Computed values

Calculations on ordered Mg<sub>0.5</sub>Zn<sub>1.5</sub>Al (space group C2/c) with r2SCAN yield a d<sub>NN</sub>(Zn–Al) of 2.75 Å and a d<sub>NN</sub>(Mg–Al) of 2.82 Å.
Calculations on calcium gadolinium osmium oxide (Ca<sub>2</sub>GdOsO<sub>6</sub>) (space group C2/m) with r2SCAN shifted to the HSE06 gap yield a refractive index at 589 nm at 31° to the c axis of 2.23, a principal refractive index at 589 nm (56° from a) of 2.27 and a refractive index for 589 nm light polarised at an angle of 23° to the b-axis of 2.31.
With r2SCAN, we obtain for LaYPd4 (space group F-43m) an interband contribution to ε<sub>2</sub> at 3 eV of 16 and an interband contribution to ε<sub>2</sub> at 5 eV of 9.1.
Calculations on C<sub>5</sub>H<sub>10</sub>N<sub>2</sub>O<sub>8</sub>Zn (space group P-1) with r2SCAN+rVV10 shifted to the HSE06 gap yield a threshold energy for direct absorption of 1 per micrometer of 5.26 eV, a computed absorption onset energy minus bandgap of 0.24 eV, a threshold energy for direct absorption of 10 per micrometer of 5.39 eV, a direct contribution to the absorption coefficient at 589 nm of 0.00 per μm and a theoretical maximum power conversion efficiency of a 0.5 μm thick solar cell from direct absorption of 0.0 %.
With r2SCAN, we obtain for TaPdPt4 (space group C2/m) an interband contribution to ε<sub>2</sub> at 3 eV of 27 and an interband contribution to ε<sub>2</sub> at 5 eV of 8.1.
With r2SCAN, we obtain for intermetallic Nb<sub>5</sub>WMn<sub>4</sub> (space group P4/mmm) a compression modulus of 231 GPa.
With r2SCAN, we obtain for Zr3RhIr2Zn3 (space group P-62m) an electric field gradient (EFG) V<sub>zz</sub> at zinc nuclei of 3.86 ×10²¹ V/m², a zinc electric field gradient (EFG) asymmetry parameter of 0.23, a Zn quadrupolar coupling magnitude of 11.4 MHz and a highest pure quadrupole resonance frequency of zinc of 3.38 MHz.
Calculations on intermetallic TiRhCuIn (space group F-43m) with r2SCAN yield a d<sub>NN</sub>(Rh–In) of 2.71 Å, a d<sub>NN</sub>(Ti–Cu) of 2.71 Å and a d<sub>NN</sub>(Ti–Rh) of 2.71 Å.